Computed values

DFT-HSE06 predicts that the (100) face of MnLi2TeO6 (space group C2) (4.7 Å thick layer) has a CBM depth below vacuum of 4.13 eV.
HSE06+D3(BJ) gives a sheet of RuAg2Br6 (space group R-3) (2L) a CBM depth below vacuum of 6.24 eV.
DFT-r2SCAN gives the (010) surface of BaScAuSe3 (space group P21/m) (6.1 Å film) a CBM depth below vacuum of 3.40 eV.
HISS+SOC gives a sheet of ZrS2I2 (space group C2/m) (1 layer) a CBM depth below vacuum of 4.27 eV.
DFT (LDA) gives the (010) face of GaAuTe3 (space group P-1) (12.8 Å thick layer) a CBM depth below vacuum of 4.63 eV.
SOGGA predicts that a sheet of HMnCl3 (space group P-1) (1-layer) (remark: not the ground state) has a CBM depth below vacuum of 4.17 eV.
DFT-HSE06 predicts that a sheet of TlMoOCl4 (space group C2) (2L) has a CBM depth below vacuum of 5.22 eV.
DFT-r2SCAN gives the (100) face of CdCaBaSb2 (space group Cmc21) (7.1 Å thick layer) a CBM depth below vacuum of 3.15 eV.
DFT-PBEsol gives the (001) face of cotunnite PbCl2 (10.0 Å thick layer) a CBM depth below vacuum of 4.38 eV.
DFT-PBEsol gives the (110) face of Sb6S2Te7 (space group C2/m) (8.2 Å thick layer) a CBM depth below vacuum of 4.53 eV.
MS0 predicts that the (11-20) face of LaLi2NaP2 (space group P-3m1) (4.3 Å thick layer) has a CBM depth below vacuum of 2.09 eV.
TASK predicts that the (001) face of CdBaS2 (space group Pnma) (6.9 Å thick layer) has a CBM depth below vacuum of 2.55 eV.
DFT (LDA) gives a (100) film of MgCaSb2 (thickness ≈ 9 Å, indexed as {100} in the underlying tetragonal cell) a CBM depth below vacuum of 3.83 eV.
WC gives the (11-20) face of PbMg2S3 (space group P-3m1) (5.7 Å thick layer) a CBM depth below vacuum of 4.31 eV.
r²SCAN+D3(BJ)-ATM gives a neutral Sn antisite on the Zr site in a sheet of SnZrS4 (36-site supercell) a CBM depth below vacuum of 5.51 eV.
DFT-r2SCAN gives the (010) face of TlAgS (space group Pnma) (8.7 Å thick layer) a CBM depth below vacuum of 3.59 eV.
DFT (LDA) predicts that the (010) face of K5H3F2 (space group C2/m) (7.7 Å thick layer) has a CBM depth below vacuum of 1.05 eV.
r²SCAN+D4 gives the (010) surface of Rb2CdZn2S4 (space group C2/m) (3.9 Å film) a CBM depth below vacuum of 1.69 eV.
DFT-PBEsol gives the (001) face of Ru2NaKO6 (space group C2/c) (6.8 Å thick layer) (remark: not the ground state) a CBM depth below vacuum of 4.00 eV.
MS0 predicts that the (110) face of HfInAgS3 (space group Cmcm) (10.5 Å thick layer) has a CBM depth below vacuum of 4.23 eV.
r²SCAN+rVV10 predicts that the (001) face of baryte-type MnCsO4 (11.9 Å thick layer) has a CBM depth below vacuum of 5.08 eV.
DFT-PBEsol gives the (010) surface of Cs2TlAs (space group Amm2) (8.4 Å film) a CBM depth below vacuum of 2.43 eV.
DFT-r2SCAN gives the (010) face of Al2GaPSb2 (space group Cm) (6.3 Å thick layer) a CBM depth below vacuum of 4.88 eV.
DFT-r2SCAN predicts that the (100) face of SnCd4S5 (space group I4/mmm) (7.7 Å thick layer) has a CBM depth below vacuum of 4.38 eV.
DFT-HSE06 predicts that the (110) face of Bi2MgSr2 (space group Cmc21) (14.1 Å thick layer) has a CBM depth below vacuum of 2.41 eV.
DFT-r2SCAN gives the (11-20) face of YNaSSe (space group R3m) (6.0 Å thick layer) a CBM depth below vacuum of 2.81 eV.
DFT-HSE06 gives a neutral vacancy on the S sublattice in a sheet of Hf3S2SeTe3 (36-site supercell) (remark: doubtful: the k-mesh, or the interpolation on it, may be too coarse) a CBM depth below vacuum of 4.36 eV.
DFT-r2SCAN predicts that the (110) surface of SrCaGe (space group F-43m) (7.8 Å film) has a CBM depth below vacuum of 3.09 eV.
DFT-HSE06 predicts that the (010) face of Pt3S2Se2Te2 (space group Cm) (3.8 Å thick layer) has a CBM depth below vacuum of 4.45 eV.
DFT (LDA) predicts that the (100) face of Be2SrN2 (space group I4/mcm) (11.2 Å thick layer) has a CBM depth below vacuum of 3.30 eV.
r²SCAN+D3(BJ)+SOC predicts that a sheet of ordered PtS1.5Se0.5 (space group Cm) (2L) (remark: doubtful) has a CBM depth below vacuum of 5.12 eV.
DFT-r2SCAN predicts that a (100) film of InAl2P2As (about 8 Å thick (on the ordered crystal's own axes)) has a CBM depth below vacuum of 4.15 eV.